{"compound": "Fr2InCmCl6", "space_group": "Fm-3m", "system": "compare: mixture", "method": "PBEsol against the same mixture relaxed again", "PBEsol decomposition energy ΔE_decomp (compound minus competing-phase mixture) [meV/atom]": 30}